r²SCAN run on LaBe2H7 (Pa-3) finished: calculated min. direct gap = 3.87 eV